Computed values

| Formula | Symmetry | System | Theory | Remark | Result | experiment |
|---|---|---|---|---|---|---|
| ZrNiCuAl | F-43m | (110) surface, 6.5 Å film | HSE06 | - | N(E) within ~0.2 eV of E<sub>F</sub> 0.437 states/eV per atom | - |
| vanadium hafnium niobium carbide (VHf<sub>2</sub>NbC<sub>4</sub>) | C2/m, no. 12 | (010) surface, 6.3 Å thin film | HSEsol | - | N(E) within ~0.2 eV of E<sub>F</sub> 0.225 states/eV per atom | - |
| VB3 | R-3m | (11-20) surface, 7.3 Å film | HSE06 | - | N(E) within ~0.2 eV of E<sub>F</sub> 0.201 states/eV per atom | - |
| AgCu<sub>6</sub> intermetallic | Immm, no. 71 | - | vdW-DF-cx | - | N(E) within ~0.2 eV of E<sub>F</sub> 0.269 states/eV per atom | - |
| Ta<sub>3</sub>Mo<sub>2</sub>Rh intermetallic | - | film, in (010) orientation,, ~13 Å thick ({110} of the parent cubic lattice) | r2SCAN | - | N(E) within ~0.2 eV of E<sub>F</sub> 0.763 states/eV per atom | - |
| Ag<sub>5</sub>Al intermetallic | Cmmm, no. 65 | (010) surface, 6.0 Å thin film | HSE06 | - | N(E) within ~0.2 eV of E<sub>F</sub> 0.351 states/eV per atom | - |
| YCoGe2 | Cmcm | (100) surface, 10.2 Å film | optB86b-vdW | - | N(E) within ~0.2 eV of E<sub>F</sub> 0.803 states/eV per atom | - |
| hafnium cobalt germanide (HfCoGe) | Pnma, no. 62 | (100) surface, 9.6 Å thin film | PBEsol | - | N(E) within ~0.2 eV of E<sub>F</sub> 0.650 states/eV per atom | - |
| V<sub>5</sub>WRu<sub>4</sub> intermetallic | P4/mmm, no. 123 | (101) surface, 11.7 Å thin film | HSE06 | - | N(E) within ~0.2 eV of E<sub>F</sub> 0.546 states/eV per atom | - |
| Y3IrNi2Al3 | P-62m | (10-10) surface, 18.1 Å film | HSE06 | - | N(E) within ~0.2 eV of E<sub>F</sub> 0.669 states/eV per atom | - |
| TiRh<sub>6</sub>Al<sub>5</sub> intermetallic | Cmmm, no. 65 | (010) surface, 6.3 Å thin film | HSE06 | doubtful | N(E) within ~0.2 eV of E<sub>F</sub> 0.541 states/eV per atom | - |
| Pt5Sn | C2/m | - | HISS | - | N(E) within ~0.2 eV of E<sub>F</sub> 0.566 states/eV per atom | - |
| yttrium aluminum silicide (YAlSi) | I4<sub>1</sub>md, no. 109 | (110) surface, 7.2 Å thin film | SOGGA | - | N(E) within ~0.2 eV of E<sub>F</sub> 0.463 states/eV per atom | - |
| Pt3Ni2Au | P4/mmm | - | PBEsol | - | N(E) within ~0.2 eV of E<sub>F</sub> 1.296 states/eV per atom; spin polarisation in the vicinity of the Fermi level -35.07 %; Hill shear modulus 73.05 GPa; VRH-averaged elastic modulus E 198.9 GPa; C11 379.8 GPa; C12 160.3 GPa | - |
| CaScTaIr<sub>2</sub> intermetallic | I-4m2, no. 119 | (100) surface, 6.5 Å thin film | PBEsol | - | N(E) within ~0.2 eV of E<sub>F</sub> 1.010 states/eV per atom | - |
| silver telluride (Ag<sub>3</sub>Te) | P6<sub>3</sub>/mmc, no. 194 | (10-11) surface, 10.6 Å thin film | optB86b-vdW | - | N(E) within ~0.2 eV of E<sub>F</sub> 0.194 states/eV per atom | - |
| Ag2AsSe3 | Imm2 | - | HSE06 | - | N(E) within ~0.2 eV of E<sub>F</sub> 0.213 states/eV per atom | - |
| Ti<sub>4</sub>MoCo<sub>3</sub> intermetallic | P4/mmm, no. 123 | (110) surface, 6.4 Å thin film | HSE12 | - | N(E) within ~0.2 eV of E<sub>F</sub> 0.437 states/eV per atom | - |
| La<sub>4</sub>Pd<sub>2</sub>Ag<sub>5</sub> intermetallic | P2/m, no. 10 | (100) surface, 7.4 Å thin film | PBEsol | - | N(E) within ~0.2 eV of E<sub>F</sub> 0.722 states/eV per atom | - |
| VCr4Al | P4/mmm | (101) surface, 8.2 Å film | r2SCAN | doubtful: the run may have ended in a false, metastable or unconverged electronic or spin state | N(E) within ~0.2 eV of E<sub>F</sub> 0.765 states/eV per atom; spin polarisation in the vicinity of the Fermi level -13.68 %; maximum local spin moment 2.295 μ_B | - |
| calcium palladium manganese germanide (CaPdMnGe<sub>2</sub>) | I-4m2, no. 119 | (100) surface, 4.1 Å thin film | PBEsol+SOC | - | N(E) within ~0.2 eV of E<sub>F</sub> 0.616 states/eV per atom; maximum local spin moment 3.792 μ_B; maximum absolute m<sub>orb</sub> over all atomic sites 0.010 μ_B | - |
| Ni<sub>3</sub>Fe intermetallic | P4/nmm, no. 129 | - | PBEsol | - | N(E) within ~0.2 eV of E<sub>F</sub> 1.259 states/eV per atom; spin polarisation in the vicinity of the Fermi level -62.81 %; maximum local spin moment 2.405 μ_B | Ni3Fe (Cu3Au type, Pm-3m): ordered moment 2.97 μB (for Fe, ordered, neutron diffraction) |
| Zr<sub>3</sub>FeCu intermetallic | C2/m, no. 12 | (100) surface, 3.9 Å thin film | HSE06 | - | N(E) within ~0.2 eV of E<sub>F</sub> 0.739 states/eV per atom | - |
| Ta<sub>2</sub>W<sub>4</sub>Mo intermetallic | Cm, no. 8 | (010) surface, 9.0 Å thin film | PBEsol | - | N(E) within ~0.2 eV of E<sub>F</sub> 0.744 states/eV per atom | - |
| TiNbMnRu | - | (110) film, about 9 Å thick, with Re for the outermost Mn | HSE06 | - | N(E) within ~0.2 eV of E<sub>F</sub> 0.391 states/eV per atom | - |
| HfTiAuCu intermetallic | P4mm, no. 99 | (110) surface, 9.3 Å thin film | HSE06 | - | N(E) within ~0.2 eV of E<sub>F</sub> 0.492 states/eV per atom | - |
| Ni7Al3 | C2/m | - | HSE06 | - | N(E) within ~0.2 eV of E<sub>F</sub> 0.312 states/eV per atom | - |
| Mo2CrRuN4 | P3m1 | (11-20) surface, 7.0 Å film | PBEsol | - | N(E) within ~0.2 eV of E<sub>F</sub> 0.651 states/eV per atom | - |
| Ca<sub>3</sub>Mg<sub>4</sub>La intermetallic | P4/mmm, no. 123 | (110) surface, 5.5 Å thin film | PBEsol | doubtful | N(E) within ~0.2 eV of E<sub>F</sub> 0.985 states/eV per atom | - |
| Rh2In2Sn | P4/mbm | - | r²SCAN+SOC | - | N(E) within ~0.2 eV of E<sub>F</sub> 0.434 states/eV per atom | - |
| Y6RuSb2 | P-62m | (10-10) surface, 21.1 Å film | PBEsol | - | N(E) within ~0.2 eV of E<sub>F</sub> 1.012 states/eV per atom | - |
| LaAu<sub>2</sub>Ag<sub>2</sub> intermetallic | I4/mmm, no. 139 | (101) surface, 11.5 Å thin film | r2SCAN | - | N(E) within ~0.2 eV of E<sub>F</sub> 0.438 states/eV per atom | - |